First-principles data

Task: estimate the r2SCAN+rVV10 result for C10H7BrN2 in P21/c, monoclinic.
Answer: energy above hull 294 meV/atom, cohesive energy 5.18 eV/atom and density 1.84 g/cm³

Q: What does DFT (r2SCAN) give for Hf2BBi in P63/mmc?
A: The mean Bader basin volume (Hf) is 14.6 Å³, the mean Bader basin volume (B) is 17.1 Å³ and the mean Bader basin volume (Bi) is 30.6 Å³.